Calculated properties

| Compound | Case | Functional | Remark | Binding energy relative to interstitial H 4.3 Å into amorphous SiO2, bound positive, midgap Fermi level of amorphous Al2O3 [eV] | H binding energy relative to interstitial H 4.3 Å into a-SiO2, positive if bound, EF at the CBM of a-Al2O3 [eV] |
|---|---|---|---|---|---|
| an O vacancy with added H near the interface of amorphous Al2O3 on amorphous SiO2 | 1.7 Å into the amorphous SiO2 from interface 1 | HSE06 | one site in one model; not checked against measurements | 1.60 | -0.04 |